Simulation summary

GaCH₃Te (P312)
functional: r2SCAN+rVV10
crystal density: 3.68 g/cm³
formation energy with respect to competing phases: 19 meV/atom
E_coh per atom: 3.65 eV/atom

In₂BeMg₃Li₂Te₈ (P1)
functional: r2SCAN+rVV10
crystal density: 4.44 g/cm³
formation energy with respect to competing phases: 18 meV/atom
E_coh per atom: 3.17 eV/atom

KNi₂AlGe (potassium nickel aluminum germanide) (P4/nmm)
functional: r2SCAN+rVV10
crystal density: 4.25 g/cm³
E_coh per atom: 4.01 eV/atom
electronic DOS g(E_F): 0.747 per eV per atom

Sc₃Ge₆SbTe₁₂ (P1̄)
functional: r2SCAN+rVV10
crystal density: 5.80 g/cm³
E_coh per atom: 3.67 eV/atom

chalcopyrite BeSiN2 (I-42d)
functional: DFT (r2SCAN)
crystal density: 3.24 g/cm³
formation energy with respect to competing phases: -143 meV/atom
E_coh per atom: 5.90 eV/atom
experimental value: BeSiN2 (wurtzite, P63mc): density 3.24 g/cm³ (X-ray density)

Ti8VB18 (R-3m)
functional: DFT (r2SCAN)
crystal density: 4.59 g/cm³
formation energy with respect to competing phases: 3 meV/atom
E_coh per atom: 6.76 eV/atom
electronic DOS g(E_F): 0.19 per eV per atom

Nb-Zn-Ga compound Nb₅ZnGa₃ (P6₃/mcm)
functional: DFT (r2SCAN)
crystal density: 8.30 g/cm³
formation energy with respect to competing phases: 54 meV/atom
E_coh per atom: 5.04 eV/atom
electronic DOS g(E_F): 0.49 per eV per atom

Mg₆B₁₄O₃₀S (R3)
functional: DFT (r2SCAN)
crystal density: 2.96 g/cm³
formation energy with respect to competing phases: 34 meV/atom
E_coh per atom: 6.25 eV/atom